Calculated properties

formula & system & theory & remark & result \\
\hline
amorphous oxide of Ga and Zn in the atomic ratio 1:2 & O atom (neighbours Zn at 1.93 Å (which has 4 O), Zn at 1.95 Å (4 O), Zn at 2.00 Å (4 O), Zn at 2.13 Å (4 O)), pristine structure from quench run 1, 1 eV line broadening, absolute energy scale set by the measured peak of ZnO & r2SCAN with half a core hole & not checked against measurements; a learned potential made the glass & peak absorption cross section at the oxygen K edge (1st peak out of 3) 1.02 Mb; O K-edge XANES peak height (absolute cross section, 2nd of 3 peaks) 1.07 Mb; photoabsorption cross-section σ at the 3rd of 3 O K-edge peaks 0.61 Mb \\
overall deposition reaction W(C6H6)2(g) + 3 NH3(g) → W(s) + 9/2 C2H4(g) + 3 HCN(g) & - & rev-vdW-DF2 & this method missed its lab check, putting depositions too far uphill & electronic energy change of the reaction, ΔE 5.01 eV; reaction free energy at 200 °C with each gas at 1 bar 1.42 eV; reaction free energy at 300 °C with each gas at 1 bar 0.76 eV; reaction free energy at 400 °C with each gas at 1 bar 0.11 eV \\
amorphous SiO2 with a surface OH density of 4.1 nm⁻² & gain peak (mostly the O-H stretch of weakly hydrogen-bonded OH bonded to Si) in the infrared difference spectrum (after less before, reacting groups only, field normal to the surface, 20 cm-1 line width) of the step O-H* + SiH3(NiPr2) → O-SiH3* + HNiPr2, computational cell 1.5 nm² in area & r2SCAN+rVV10 & not checked against measurements; one small patch, and a learned potential made the glass; the product may have lower forms & IR band strength gained per cell, quoted for a single line with the same peak height 5.0 km/mol \\
ZrO2(-111) (monoclinic, hydroxylated, bridging OH at 4.5 nm⁻²) & N atom (bonded to 2 C) of intact adsorbed 1,2,4-triazole, surface coverage 0.75 nm⁻² & r2SCAN ΔSCF on r2SCAN+rVV10 geometries & not checked against measurements & core-level N 1s binding-energy shift (relative to N bonded to 2 C in gaseous triazole) -0.84 eV; initial-state part of the N 1s shift (relative to N bonded to 2 C in gaseous triazole) 0.34 eV; final-state (screening) part of the N 1s shift (relative to N bonded to 2 C in gaseous triazole) -1.18 eV \\
amorphous indium gallium zinc oxide with an atomic ratio of In:Ga:Zn = 2:1:3 & In atom (bonded to 5 O at 2.04 to 2.26 Å), melt-quench model no. 5, without defects & r2SCAN with semicore states & such values missed their lab check, which had only other elements; a learned potential made the glass & C_Q (e²qQ/h) of ¹¹⁵In 286 MHz \\
hafnon (HfSiO4) & yttrium–phosphorus complex (Y_Hf–P_Si), charge +1, spin 1/2, about Cs symmetry, nucleus: Y with 8 O at 2.19 to 2.48 Å, part of the defect, 2.48 Å from the atom with the most spin & PBEsol on HSE06 geometries & - & spin-up minus spin-down electron count in the atom's Voronoi cell -0.003 electrons \\
non-crystalline InGaZnO4 & O atom (of a hydroxyl; neighbours In at 2.05 Å (which has 6 O), In at 2.12 Å (6 O); H at 0.978 Å; 0.98 Å from the defect) at interstitial H (charge +1; as a hydroxyl; nearest metals Ga at 2.3 Å, In at 2.5 Å, Zn at 2.5 Å, In at 2.8 Å and In at 3.4 Å) & r2SCAN ΔSCF & a learned potential made the glass; includes a lasting rearrangement of the glass; without the cell's charged background, about 0.2 eV higher per unit of positive charge & XPS chemical shift ΔE_b of the O 1s level relative to its mean in the defect-free film 0.56 eV \\
monolayer of MoS2, then modified (S replaced by 2 O: 2.9 per nm²) & recoil ejection of SO from the surface, kick along the outward normal to the group SO as a whole, which has 2 S-O bonds to the surface and whose S lies 0.87 Å below the highest atom, 1.40 nm² cell at 0 K, one trajectory after a recoil of 2.449 eV, the departing fragment being the kicked atoms with any ligands that hung on them, less any that have broken away & r2SCAN molecular dynamics & may be off, as the trajectory didn't conserve energy well & Δz(t = 19.81 fs) of the outgoing fragment 0.57 angstrom; Δz(t = 40.81 fs) of the outgoing fragment 1.03 angstrom; Δz(t = 67.81 fs) of the outgoing fragment 1.51 angstrom; Δz(t = 103.81 fs) of the outgoing fragment 2.01 angstrom; Δz(t = 163.81 fs) of the outgoing fragment 2.51 angstrom; Δz(t = 394.8 fs) of the outgoing fragment 3.01 angstrom \\